Calculated properties

Zn4SSe2Te [R3m]; DFT-PBEsol; volume 22.9 Å³/atom
MgAl2Se4 [R-3m]; PET-OMat-S+D3(BJ) (machine-learned potential) (remark: without LO-TO splitting); top optical phonon 462 cm-1
MgZn2O3 [#71]; DFT-PBEsol; volume 9.6 Å³/atom
VNO [#109]; RPA@r2SCAN; energy of formation -1.26 eV/atom
C15 ZrCo2 [Fd-3m], -1.6% uniaxial strain along [001]; TM; theoretical band gap 0.00 eV
Nb2IrCo3 [#166], cell parameters taken from Zr2IrCo3; HISS; density of states within about 0.2 eV of the Fermi level 0.373 states/eV per atom; spin polarisation near the Fermi level 14.25 %; largest spin moment on one atom 2.086 μB
LaY2NO2 [#164]; BEEF-vdW; density of states within about 0.2 eV of the Fermi level 0.267 states/eV per atom
reidite (ZrSiO4) [I41/a]; PET-OMAD-S+D3(BJ) (machine-learned potential); lowest optical phonon at the zone centre (negative if imaginary) 196.8 cm⁻¹
CaLaAuZn [#216]; SCAN; density of states within about 0.2 eV of the Fermi level 0.640 states/eV per atom; mean Fermi velocity 4.694 10⁵ m/s
PbSiGe6 [#82], +1% biaxial strain parallel to (001); DFT-r2SCAN; density of states within about 0.2 eV of the Fermi level 0.012 states/eV per atom; energy relative to the unstrained cell 1.783 meV/atom; mean in-plane stress, positive in tension 1.156 GPa
MnAlSn [#62], (001) in-plane biaxial strain of +1.6%, no out-of-plane cell relaxation; DFT-PBEsol; energy relative to the unstrained cell 7.036 meV/atom; mean in-plane stress, positive in tension 4.457 GPa
LaY2Ga [#25]; DFT-r2SCAN (remark: doubtful: it relaxed to a cell whose proportions differ from the given one's by over 8%); Poisson's ratio (Hill average) 0.369; longitudinal speed of sound in a polycrystal 3.256 km/s; transverse speed of sound in a polycrystal 1.482 km/s; elastic Debye temperature 162.5 K